GGA-PBEsol run on hydroxylated α-Al2O3(0001) slab bearing 15.3 bridging OH per square nanometer of surface, band of the bend of OH bonded to two Al (the highest in wavenumber of 3 such; one mode per cell) at the reacting site after the step O-H* + (O)2MoF4* → (O)3MoF3* + HF (earlier: MoF6 binds at O-H and loses F as HF, then the grafted group loses F as HF to another O-H), cell area 1.4 nm² (remark: such values missed their lab check in r2SCAN+rVV10; the product may have lower forms) finished: harmonic vibrational frequency = 1053 1/cm
HSE run on cubic diamond (C), substitutional tungsten dopant, charge 0, spin 1, about Td symmetry, nucleus: C with 4 C at 1.52 to 1.54 Å, 5.07 Å from the atom with the most spin, mean of 12 alike finished: A(¹³C) principal value (smallest in magnitude) = 0.85 MHz, ¹³C hyperfine tensor eigenvalue with the second-largest absolute value = 0.94 MHz, ¹³C hyperfine tensor eigenvalue with the largest absolute value = 1.30 MHz, core-polarization contribution to the ¹³C isotropic hyperfine coupling constant = 0.01 MHz
r2SCAN+rVV10 run on bare Mo(110), gain peak (mostly the C-H stretch of CH3 bonded to Al and Mo) in the infrared difference spectrum (after less before, reacting groups only, field normal to the surface, 20 cm-1 line width) of the step AlMe3 → AlMe2* + Me*, 1.1 nm² cell (remark: such values missed their lab check in r2SCAN+rVV10; the product may have lower forms) finished: harmonic vibrational frequency = 2717 1/cm
HSE06-D3(BJ)//r2SCAN+rVV10 run on Si(110) with a single hydrogen atom chemisorbed on each first-layer silicon atom, etch step H2O2(g) → H2O (near the surface, with no covalent bond to it) + O (on the site's own Si and its neighbour Si), with the surface's Si-Si (the named bond) parted (the first reaction of H2O2 near the Si-Si chain bond of (*Si)(*SiH)Si(OH)2; once the site has reacted with 1 H2O), 1.25 nm² surface cell (remark: not checked against measurements) finished: binding energy of the reactant to the surface (negative if bound) = -0.55 eV, product energy relative to the separated reactants = -5.42 eV
r2SCAN+rVV10 run on otherwise hydrogen-covered AlN(0001) surface, reaction GaCl(g) + NH2* → NH(GaHCl)* (insertion in a surface bond) at a surface Al atom, θ_H = 0.75 ML, neighbouring Al site occupied by H, cell area 1.00 nm² (remark: not checked against measurements; other bonds change too; the surface rearranged as it relaxed) finished: reaction energy from separated reactants to product = -1.91 eV
r²SCAN run on amorphous Cu50Ta50 with one Cu atom replaced by Li, arithmetic mean over sites (remark: this method missed its lab check; a learned potential made the glass; only 1 site gave a value; sites were chosen for an easy hop of the host's atom) finished: ΔQ relative to Cu self-diffusion (ΔEm − Eb, vacancy mechanism, Eb > 0 for attraction) = -0.40 eV
ωB97M-V/SMD//B3LYP-D4 with no outer waters run on reaction of [Sb(OH)6]⁻ with H4SiO4 in water to give [Sb(H3SiO4)(OH)5]⁻ and H2O, ligand, in any protonation state: silicate (remark: not checked against measurements, and ωB97M-V/SMD's mean absolute error on binding constants is 9.3 log units) finished: logarithmic equilibrium constant log K at 25 °C = 2.6, standard reaction Gibbs energy at 25 °C = -15.1 kJ/mol
PBEsol on r2SCAN geometries run on indium interstitial in amorphous W2C, starting positions at the largest voids, after relaxation, mean over sites (remark: the same calculation in r2SCAN missed its lab check; a learned potential made the glass; an estimate, as the glass settled further at some sites; single hops understate the barrier to diffusion) finished: transition-state solution energy for the easiest hop, relative to bulk indium = 4.60 eV
HSE06 on r2SCAN geometries run on amorphous In-Ga-Zn-O (In:Ga:Zn = 2:1:3), In atom (bonded to 5 O at 2.08 to 2.25 Å), undefected host, quenched structure no. 3 (remark: such values missed their lab check, which had only other elements; a learned potential made the glass) finished: ¹¹⁵In C_Q = 111 MHz
ωB97X-D3(BJ) run on gas-phase ligand exchange between SnCl4 and GeH4 to form SnHCl3 and GeH3Cl finished: entropy of reaction at 298 K and 1 bar = 26.8 J/(mol K), zero-point energy difference (products minus reactants) = 1.8 kJ/mol
HSE06 on r2SCAN geometries run on amorphous In-Ga-Zn-O (In:Ga:Zn = 3:2:1), O atom (bonded to 2 In and 1 Zn at 1.94 to 2.08 Å), undefected host, quenched structure no. 4 (remark: such values missed their lab check; a learned potential made the glass) finished: oxygen-17 quadrupolar coupling C_Q = 6.03 MHz
r²SCAN run on layered hexagonal phase of ZnO containing lithium at 4.17% and aluminum at 4.17% of the cation sites, constrained to stay flat, zero external stress, random alloy modelled by one Zn44Li2Al2O48 SQS (remark: not checked against measurements) finished: total energy difference with respect to the wurtzite phase = 107.3 meV per formula unit
r²SCAN run on tetragonal GeO2, germanium-site iridium, total spin moment of 2 μB in the +1 charge state and 1 μB in the 0 charge state (remark: such values missed their lab check) finished: Franck–Condon relaxation energy in charge state +1 after a vertical transition from charge state 0 = 0.66 eV, electron–phonon coupling strength (Huang–Rhys factor) in charge state +1, from the geometry of charge state 0 = 8.6, effective mode energy in charge state +1, one-dimensional +1/0 configuration coordinate = 65 meV, Franck–Condon relaxation energy in charge state 0 after a vertical transition from charge state +1 = 0.67 eV, electron–phonon coupling strength (Huang–Rhys factor) in charge state 0, from the geometry of charge state +1 = 8.7, effective mode energy in charge state 0, one-dimensional +1/0 configuration coordinate = 67 meV
harmonic transition-state theory on rev-vdW-DF2 run on step Al(C2H5)2* → Al(C2H5)* + C2H5* on the θ phase of CuAl2, (101) facet, Al/Cu-terminated (remark: this method missed its lab check on barriers) finished: log10 of the rate constant of the forward reaction in s⁻¹ at 200 °C = 7.8, log10 of the rate constant of the forward reaction in s⁻¹ at 300 °C = 8.5, log10 of the rate constant of the forward reaction in s⁻¹ at 400 °C = 9.0, log10(k_rev/s⁻¹) at 300 °C, per site at unit coverages = 7.3
rev-vdW-DF2 run on solid La(C5H4SiMe3)3 (C5H4SiMe3 has SMILES C[Si](C)(C)c1cc[cH-]c1), molecular crystal, space group Pbca, 8 formula units per primitive cell finished: mass per unit volume = 1.386 g/cm^3, length of the shortest crystallographic axis = 8.327 angstrom, intermediate unit cell dimension = 21.782 angstrom, maximum cell length = 29.109 angstrom
DD-PBE0 on HSE06 geometries run on α-quartz SiO2 (P3221), Sn on Si's site next to Zr on Si's site, charge +1, spin 1/2, about C1 symmetry, nucleus: Zr with 6 O at 1.89 to 2.74 Å, part of the defect, 2.33 Å from the atom with the most spin (remark: the isotropic part is numerically unsure by about 3 MHz; the isotropic part lacks core polarization) finished: ⁹¹Zr isotropic hyperfine coupling constant = 12.3 MHz
LAK on r2SCAN geometries run on amorphous-phase Ga2O3, O atom (bonded to 3 Ga; 3.67 Å from the defect) at an O vacancy (charge +2; the missing O was bonded to 3 Ga; nearest metals Ga at 1.9 Å, Ga at 1.9 Å, Ga at 2.0 Å, Ga at 3.1 Å and Ga at 3.2 Å) (remark: such values missed their lab check; a learned potential made the glass) finished: oxygen-17 quadrupolar coupling C_Q = 5.62 MHz
optB88-vdW//rev-vdW-DF2 run on CH3CHC(ads) → CH2CHC(ads) + H(ads) on the Rh(100) surface (remark: not checked against measurements) finished: ΔEr (each adsorbed species calculated separately) = 0.00 eV
rev-vdW-DF2 run on the reaction Co(acac)3* → Co(acac)2* + acac* on Si-terminated CoSi2(111) precovered with 16.1 Si per nm², 1.49 nm² cell, acac: acetylacetonate (remark: this method missed its lab check on clean surfaces' barriers; the barrier may be far too high, as the path may not begin at the reactant's lowest pose; DFT didn't follow the whole path) finished: activation barrier relative to the adsorbed reactant = 1.73 eV, transition-state energy referenced to the vapor-phase reactant = 0.05 eV
r²SCAN run on amorphous In-Ga-Zn-O (In:Ga:Zn = 1:4:1), H atom (of a hydroxyl; nearest O at 0.970 and 2.35 Å; its O has Ga at 1.89 Å (which has 4 O), In at 2.35 Å (6 O), Zn at 2.38 Å (5 O)) at interstitial H (charge +1; as a hydroxyl; nearest metals Ga at 2.4 Å, In at 2.7 Å, Ga at 3.0 Å, Zn at 3.1 Å and Ga at 3.4 Å) (remark: such values missed their lab check, which had only other elements; a learned potential made the glass) finished: C_Q(²H) = 0.287 MHz, asymmetry parameter of the nuclear quadrupole interaction = 0.07
HSE06 on r2SCAN geometries run on amorphous In-Ga-Zn-O (In:Ga:Zn = 3:1:1), O atom (neighbours Ga at 1.90 Å (which has 4 O), In at 2.09 Å (5 O), In at 2.22 Å (6 O), In at 2.43 Å (6 O); 2.0 Å from the defect) at an O vacancy (charge +2; the missing O was bonded to 2 In and 1 Ga; nearest metals Ga at 1.7 Å, In at 2.1 Å, In at 2.3 Å, In at 3.2 Å and Ga at 3.3 Å) (remark: such values missed their lab check; a learned potential made the glass) finished: oxygen-17 quadrupolar coupling C_Q = 2.91 MHz, asymmetry parameter of the nuclear quadrupole interaction = 0.54
r²SCAN run on ferroelectric orthorhombic HfO2, oxygen-site nitrogen next to oxygen-site nitrogen, charge +4, at a 4-fold site of O, C1 symmetry, local vibrational mode: the only one, mainly a stretch of N-N (remark: its lab check passed, but had no case like this) finished: harmonic frequency = 2193 1/cm, harmonic vibrational wavenumber after double ¹⁴N → ¹⁵N substitution of the defect's two N atoms = 2119 1/cm
r²SCAN run on wurtzite Zn0.67Mg0.33O with Se on 4.17% of the anion sites, stress-free, one quasi-random Zn32Mg16O46Se2 cell, lowest unconstrained path found for polarization reversal in 48 formula units (remark: not checked against measurements) finished: ferroelectric switching energy barrier = 53.2 meV per formula unit
TASK on r2SCAN geometries run on InSb (space group F-43m) doped with 4.5×10²⁰ cm⁻³ P occupying 3.12% of the Sb sublattice, regular array of uncharged dopant atoms, r2SCAN+rVV10-optimized cell of the undoped host, spin-orbit effects omitted (remark: not checked against measurements) finished: CB group velocity divided by that of the pristine host, corrected for supercell folding and taken at the level one electron per impurity atom would reach = 0.98, conduction-band unfolding weight at the nominal Fermi energy for one electron per impurity = 98 %, contribution of phosphorus orbitals to the conduction band at the hypothetical Fermi surface for one electron per dopant = 3.0 %, percentage contribution of the replaced atom to the undoped conduction band, at the level it would fill to if each dopant gave one electron = 1.6 %